Calculated properties

VF5 (P-4) by r²SCAN+rVV10 -> magnetic moment 0.0 μB per atom
HfPt$_6$Ag(001) surface (P4/mmm, no. 123) by r2SCAN -> adsorption energy of H by r2SCAN -0.60 eV, adsorption energy of OH by r2SCAN 0.24 eV, adsorption energy of H less that of OH by r2SCAN -0.84 eV
Tm3Ni6Ge2 (Im-3m), interstitial C by r2SCAN (remark: 4f moments left out) -> binding energy of one added C atom 0.51 eV, volume that one added C atom takes up -0.5 Å³, change of the cell's net moment with one C atom added 0.00 μB
Sr$_5$Ta$_4$O$_{15}$ (P$\bar{3}$m1, no. 164) by r2SCAN -> depth of the self-trapped electron's level 0.98 eV, electron self-trapping energy 0.33 eV